ordered Hf0.25Zr0.75As (P3m1) was studied in r²SCAN, where its ε2 at 3 eV excluding the intraband (Drude) term equals 11 and its ε2 at 5 eV excluding the intraband (Drude) term equals 9.9.

ZrFe5 (P6/mmm) was studied in r²SCAN, where its ε2 at 3 eV excluding the intraband (Drude) term equals 17 and its ε2 at 5 eV excluding the intraband (Drude) term equals 7.6.

Within r²SCAN, Y3Ir3Al (Cmcm) is found to have an ε2 at 3 eV excluding the intraband (Drude) term of 13 and an ε2 at 5 eV excluding the intraband (Drude) term of 7.7.

Ba2Rh3PdSb4 (P-4m2) was studied in r²SCAN, where its ε2 at 0.5 eV excluding the intraband (Drude) term equals 60, its ε2 at 0.75 eV excluding the intraband (Drude) term equals 42, its ε2 at 1 eV excluding the intraband (Drude) term equals 30, its ε2 at 1.25 eV excluding the intraband (Drude) term equals 22, its ε2 at 1.5 eV excluding the intraband (Drude) term equals 12 and its ε2 at 2 eV excluding the intraband (Drude) term equals 8.8.